Simulation summary

With r²SCAN, we obtain for the (13-3) face of Na2SnO3 (sodium stannate) (space group C2/c, No. 15) a surface energy of 0.8 J/m².

Calculations on CaSeO3 (calcium selenite) (space group R3c, No. 161) with diffusion Monte Carlo on cohesion (with LDA's fixed nodes) yield a cohesive energy by diffusion Monte Carlo of 4.48 eV per atom.

With PBEsol+DMFT at 600 K, paramagnetic, we obtain for Li3Fe2O5 (space group Cc) a largest instantaneous local moment along one axis by DMFT of 4.64 μB, a paramagnet's largest lasting local moment along one axis by DMFT of 4.61 μB and a gap of the paramagnet by DMFT of 0.5 eV.

With r²SCAN+U+rVV10, we obtain for BiMnF6 (bismuth manganese fluoride) (space group P-1, No. 2) a density of 6.08 g/cm³ and an energy above competing phases of 13 meV/atom.

With r²SCAN, we obtain for the (001) face of intermetallic TaPtCu (space group Pnma, No. 62) a work function of 5.1 eV.

Calculations on Ni10Si3O16 (space group R-3m) with r²SCAN+U (remark: the magnetic order is undecided) yield a largest atomic moment of 1.72 μB, a magnetisation of 0.34 T and a lead of parallel spins over the best other order of -58.7 meV per magnetic atom.

Calculations on BaTi2O4 (space group P21/m) with r²SCAN+U yield a largest atomic moment of 0.66 μB, a magnetisation of 0.00 T and a lead of parallel spins over the best other order of -17 meV per magnetic atom.

Calculations on Ce3EuErN5 (space group R-3m) with r²SCAN yield a formation energy of -1.7 eV per atom.

With r²SCAN, we obtain for Ca3Hf2Ge (calcium hafnium germanide) (space group Pmmn, No. 59) (remark: the magnetic order is undecided) a net magnetic moment of 0.0 μB per atom.

With PBEsol+DMFT at 600 K with a fixed double counting, paramagnetic, we obtain for intermetallic Fe9Sn (space group P4/mmm, No. 123) (double counting: fixed, bands: pbesol, kelvin: 600) a paramagnet's gap by DMFT of 0.0 eV, a paramagnet's largest lasting local moment along one axis by DMFT of 2.13 μB and a largest instantaneous local moment along one axis by DMFT of 2.52 μB.

With HSE06, we obtain for Cr2SiO6 (space group P4_2/mnm, No. 136) a calculated band gap of 1.2 eV.

With r²SCAN, we obtain for Ca2GaSnN3 (calcium gallium tin nitride) (space group P2_1/c, No. 14) a density of 4.95 g/cm³, an energy above competing phases of 45 meV/atom and a cohesive energy of 4.25 eV/atom.

Calculations on Sn2NbTe6 (tin niobium telluride) (space group P2, No. 3) with r²SCAN+rVV10 yield a net magnetic moment of 0.0 μB per atom.

With r²SCAN, we obtain for Sr2RuO5 (strontium ruthenium oxide) (space group C2/c, No. 15) a formation energy of -2.2 eV per atom.

Calculations on ZnP2S6 (space group I-42d, No. 122) with r²SCAN yield a formation energy of -0.4 eV per atom.

Calculations on MnCoGe2 (space group P21/m) with r²SCAN yield a volume of 16 Å³ per atom.

Calculations on Mo2Mn2CuAl2B2 (space group Cmmm, No. 65) with r²SCAN yield a net magnetic moment of 0.0 μB per atom.

With r²SCAN, we obtain for Heusler Pd2TiSn (space group Fm-3m, No. 225) a formation energy of -0.6 eV per atom.

With r²SCAN, we obtain for Mg2MnWN4 (magnesium manganese tungsten nitride) (space group P2_1, No. 4) a calculated least direct gap of 2.36 eV.

Calculations on Cu2PtSi (copper platinum silicide) (space group Pmmn, No. 59) (compare: mixture) with BEEF-vdW yield a formation energy in BEEF-vdW of -0.244 eV per atom, a spread of the formation energy over BEEF-vdW's ensemble of 0.110 eV per atom, a spread of the energy above the mixture of its competing phases of 59 meV per atom and a share of the ensemble in which it lies below the mixture of its competing phases of 20 %.

Calculations on the (010) surface of Rh3O4F (space group Cm) with r²SCAN yield a surface energy of 1.6 J/m².

Calculations on BaIn2Ge6As2 (space group R-3m, No. 166) with r²SCAN yield a shear modulus of 40 GPa and a Young's modulus of 98 GPa.

With r²SCAN+U, we obtain for Ru2VO4F2 (space group Pc) a net magnetic moment of 0.2 μB per atom.

With r²SCAN, we obtain for LiFe3Co3P4 (lithium iron cobalt phosphide) (space group P-6m2, No. 187) a bulk modulus of 173 GPa.